Formula; Space group; System; Theory; Remark; Result
cubic In2O3; -; silver interstitial defect (Ag_{i}); DD-RSH-CAM; "a lower state may be missing; this method missed its lab check on levels"; "zero-phonon energy for electron capture at a centre of charge +2 2.48 eV; E_rel (e⁻ capture at q = +2) 0.97 eV; average phonon energy for electron capture in charge state +2 60 meV; Huang–Rhys factor S (lower bound, electron capture, q = +2) 16.2; classical electron capture barrier ΔEb (initial charge +2) 0.60 eV; luminescence peak if a centre of charge +2 captures an electron radiatively 1.52 eV"
Cl-covered Pt(111) at a coverage of 7.5 Cl atoms/nm², starting from the clean surface; -; reaction 1/2 Cl2(g) → Cl(surface), periodic surface cell, 0.80 nm² in area; r2SCAN+rVV10; "this method missed its lab check; r2SCAN+rVV10's magnetism here may be an artefact"; "mean reaction energy between zero coverage and this coverage -1.50 eV; average reaction energy from 5.0 per nm² to this coverage -1.33 eV"
Al4CoLa; Pmma; r2SCAN-optimized geometry with lattice parameters b < c < a; HSE06 + Boltzmann transport with a constant relaxation time; "the same calculation in r2SCAN missed its lab check on Hall coefficients for a constant mean free path; a component's sign depends on the scattering that is assumed"; "normal Hall coefficient at 295 K (low field along a, negative for n-type conduction) 48.3 ×10⁻¹⁰ m³/C; 295 K ordinary Hall coeff. (low field, B along b, − for electrons, + for holes) 27.7 ×10⁻¹⁰ m³/C; ordinary weak-field Hall coefficient at 295 K with the field along the c axis (negative for electron-like carriers) -78.5 ×10⁻¹⁰ m³/C; orientationally averaged weak-field ordinary Hall coefficient at 295 K -0.813 ×10⁻¹⁰ m³/C"
third intermediate in the aqueous cleavage of the In-As bond of In(OH)2(H2O)-AsH2 (a cluster model of InAs) by HF2⁻; -; "3 further explicit waters, etchant at 1 mol/L, a path on which the metal first binds the new group; at this point: with the bond whole and a new group other than water on the metal"; B3LYP-D4/C-PCM; -; distance between the central In and the leaving As 2.681 Å
wurtzite GaN; P63mc; silicon–hydrogen complex (Si_{Ga}–H_{i}), lowest-energy configuration for each charge state; HSE06; "the pair may not be bound; not checked against measurements"; "lowest principal value of the force dipole tensor at defect charge q = +2, Fermi level at the top of the valence band (positive when it dilates the crystal) 1.4 eV; intermediate principal value of the elastic dipole tensor (positive = expansive) for charge state +2, Fermi level at the VBM 3.3 eV; largest principal elastic dipole component, q = +2, Fermi level referenced to and set at the VBM (positive sign for lattice dilation) 5.6 eV"
(111) surface of TiN with a full oxygen overlayer where the next nitrogen layer would lie and hydrogen on every third oxygen atom; -; "surface Ti atom (bonded to H and 3 O, and to 2 Cl and Mo of the adsorbate; 0.8 Å above the adsorbate-free surface's top heavy atom) beside intact adsorbed MoCl5, adsorbate coverage of 1.08 per nm²"; r2SCAN on r2SCAN+rVV10 geometries; "an idealized termination; may be in another magnetic state; a bond of the surface opens"; "atoms-in-molecules (AIM) charge on Ti in the ground state 2.17 e; Ti local magnetic moment (spin part, ground state) 0.01 μ_B"
amorphous multicomponent oxide with In, Ga and Zn cations in a mole ratio of 1:4:1; -; "O atom (bonded to 3 Ga and 1 Zn; 3.11 Å from the defect) at an O vacancy holding one H (charge -1; as H on metal; the missing O was bonded to 1 In and 2 Ga; nearest metals Ga at 1.7 Å, In at 1.8 Å, Ga at 2.3 Å, Ga at 3.2 Å and Ga at 3.3 Å)"; HSE06 on r2SCAN geometries; "such values missed their lab check; a learned potential made the glass; metals trap two of the electrons, and in HSE06 such forms are almost never as stable as charge +1"; C_Q (e²qQ/h) of ¹⁷O 2.58 MHz
gas-phase dissociation AlH2(NEtMe) → AlH(NEtMe) + H; -; -; ωB97M-V//ωB97X-D3(BJ); not checked against measurements; BDE(0 K) 3.73 eV
Si3N4/Si(001) stack; -; "Si atom (bonded to 4 N at 1.67 to 1.76 Å; 2.2 Å from the defect's centre; 1.7 Å into the amorphous Si3N4 from the interface) at an N dangling bond (backed by two Si) with added F (charge 0; at the interface) in a stack"; PBEsol ΔSCF on HSE06 geometries; "atoms' shifts narrowly missed their lab check; one small model of the interface; the frozen core made Si's shifts 12% too large in test molecules; includes this model's interface dipole"; "Si 2p CLS vs. the average BE inside defect-free Si 2.53 eV; initial-state part of ΔEB(Si 2p) w.r.t. the mean EB of interior sites in the Si with the defect absent 1.34 eV; Si 2p BE shift due to core-hole screening, relative to the mean line inside the Si in the absence of the defect 1.19 eV"
ionizing electron–BH2(NH2) collision in the gas phase that yields the BH2 cation, a neutral NH2 fragment and 2 free electrons; -; -; CCSD(T)//ωB97X-D3(BJ); not checked against measurements; thermochemical threshold Eth(0 K) 14.22 eV
m-ZrO2; -; substitutional gold impurity at the zirconium site (Au_{Zr}); r²SCAN; -; "nearest-neighbour Au–O distance, charge state -1 1.96 Å; off-centre displacement of the Au atom at charge -1 0.77 Å"
Si4O5N2 on Si(001); -; "Si atom (bonded to 1 O at 1.61 Å, 1 N at 2.02 Å and 2 Si at 2.39 to 2.54 Å; 3.9 Å from the defect's centre; 0.5 Å into the amorphous Si4O5N2 from the interface) at a Si vacancy (charge 0; 1.8 Å into the Si from the interface) in a stack"; r2SCAN ΔSCF on HSE06 geometries; "atoms' shifts narrowly missed their lab check; one small model of the interface; atoms move off their sites; the frozen core made Si's shifts 12% too large in test molecules"; ΔBE (Si 2p, same atom, with defect minus without) 0.50 eV
loss of one H atom from adsorbed CH3C(CH2)CH3 to the Mo(111) surface, leaving CH3C(CH2)CH2* and H*; -; -; harmonic transition-state theory on r2SCAN+rVV10//rev-vdW-DF2; the same calculation in rev-vdW-DF2 missed its lab check on barriers; "log10 kf(200 °C) in s⁻¹ 11.7; log10 kf(300 °C) in s⁻¹ 11.9; log10 kf(400 °C) in s⁻¹ 12.1; common logarithm of the rate constant of the back reaction in s⁻¹ per site, at 300 °C and unit coverages 6.6; log10 of the reactive sticking probability at 300 °C 0.0"
monoclinic Ga2O3; -; carbon–vacancy complex (C_{O}–V_{O}), charge +1, spin 1/2, on the O site with 3 Ga at a mean 1.91 Å and the O site with 4 Ga at a mean 2.01 Å, about Cs symmetry, nucleus: Ga with 4 O at 1.88 to 2.17 Å and 1 C at 1.91 Å, 1.91 Å from the atom with the most spin, mean of 2 alike; r2SCAN on HSE06 geometries; "this charge is never the stable one; the isotropic part lacks core polarization; in a test radical the isotropic part was over 25% off the all-electron value"; "Fermi contact term for ⁶⁹Ga -214 MHz; anisotropic part (A∥ − a_iso)/2 of the ⁶⁹Ga hyperfine interaction 4.19 MHz"
amorphous In-Ga-Zn oxide (In:Ga:Zn = 2:3:1); -; "O vacancy (charge +1; the missing O was bonded to 3 In; nearest metals In at 2.0 Å, In at 2.1 Å, In at 2.5 Å, Zn at 3.4 Å and Ga at 3.5 Å)"; HSE06 on r2SCAN geometries; "not checked against measurements; a learned potential made the glass; this form is never the stable one in HSE06"; "square root of the second central moment of the full EPR spectrum due to In, Ga and H hyperfine interactions 294.9 mT; RMS field spread σB of the whole In, Ga and H EPR hyperfine pattern about its center of gravity (largest single-nucleus contribution excluded) 101.4 mT; spin-density participation ratio normalised to a cell of about 170 atoms 0.047"
W(C2H4)F5(ads) → WF5(ads) + C2H4(ads) on W(110); -; -; rev-vdW-DF2; "this method puts whole depositions too far uphill; a bond is so stretched that an adsorbate may be little more than its pieces"; ΔEr (each adsorbed species calculated separately) -1.15 eV